We ran PBE0 on a defect pair of a vacant O site and a Mg dopant on a Sc site in cubic Sc2O3 (remark: at or just beyond a band edge in HSE06) and found that its transition level above valence band (-1/-2) is 6.12 eV and its transition level below conduction band (-1/-2) is 0.33 eV.
When C on N's site next to Zn on Ga's site in wurtzite GaN in P63mc is calculated with HSE06, the metastable transition level above valence band (+4/+3) is 0.98 eV, the metastable transition level below conduction band (+4/+3) is 2.22 eV, the metastable transition level above valence band (+3/+2) is 0.61 eV, the metastable transition level below conduction band (+3/+2) is 2.59 eV, the metastable transition level above valence band (+2/+1) is 1.66 eV and the metastable transition level below conduction band (+2/+1) is 1.54 eV.
We ran HSE06 on a Pb dopant on a Bi site in BiSb3Te6 in #166 and found that its transition level above valence band (0/-1) is 0.00 eV and its transition level below conduction band (0/-1) is 0.52 eV.
We ran r2SCAN+rVV10 on the (011) surface plane of Pr4N2Te3 in #62 (outermost layer Te, subsurface Pr) and found that its outer atoms move out from slab middle (Te) is 0.03 Å.